Computed values

Mg3In2Se6 (R3, #146) was studied in r2SCAN with spin–orbit coupling, where its undoped Seebeck coefficient with scattering by density of states (900 K) equals -828 μV/K. Within r2SCAN with spin–orbit coupling, Ca2GeS3 (Immm, #71) is found to have a undoped Seebeck coefficient with scattering by density of states (900 K) of -771 μV/K. Within r2SCAN with spin–orbit coupling, K2CuNbSe4 (Fddd, #70) is found to have a undoped Seebeck coefficient with scattering by density of states (900 K) of -245 μV/K. Sr2AuSb (Fm-3m, #225) was studied in r2SCAN with spin–orbit coupling (remark: The undoped crystal's own electrons and holes change the coefficient by 10 μV/K or more up to 10¹⁸ per cm³ at 600 K and up to 10¹⁹ at 900 K, and the second set's often at heavier doping and lower temperature too. Those values hang on the gap, and on giving electrons and holes the same relaxation time. r2SCAN usually makes a gap too narrow. HSE06 gives these bands a gap of 0.70 eV), where its undoped Seebeck coefficient with scattering by density of states (600 K) equals 142 μV/K and its undoped Seebeck coefficient with scattering by density of states (900 K) equals 165 μV/K. K2NiAs2 (Cmcm, #63) was studied in r2SCAN with spin–orbit coupling (remark: The undoped crystal's own electrons and holes change the coefficient by 10 μV/K or more up to 10¹⁸ per cm³ at 300 K, up to 10²⁰ at 600 K and up to 10²⁰ at 900 K, and the second set's often at heavier doping and lower temperature too. Those values, of which some even have their sign reversed, hang on the gap, and on giving electrons and holes the same relaxation time. r2SCAN usually makes a gap too narrow. HSE06 gives these bands a gap of 1.41 eV), where its undoped Seebeck coefficient with scattering by density of states (300 K) equals -593 μV/K, its undoped Seebeck coefficient with scattering by density of states (600 K) equals -274 μV/K and its undoped Seebeck coefficient with scattering by density of states (900 K) equals -155 μV/K. Cd4Te2SeS (I-42m, #121) was studied in HSE06 with spin–orbit coupling, where its undoped Seebeck coefficient with scattering by density of states (600 K) equals -973 μV/K and its undoped Seebeck coefficient with scattering by density of states (900 K) equals -660 μV/K. CsNdTe2 (R-3m, #166) was studied in HSE06, where its undoped Seebeck coefficient with scattering by density of states (900 K) equals -163 μV/K. Within HSE06 with spin–orbit coupling, Bi3In3S8 (R-3m) is found to have a undoped Seebeck coefficient with scattering by density of states (300 K) of 11 μV/K, a undoped Seebeck coefficient with scattering by density of states (600 K) of 24 μV/K and a undoped Seebeck coefficient with scattering by density of states (900 K) of 32 μV/K.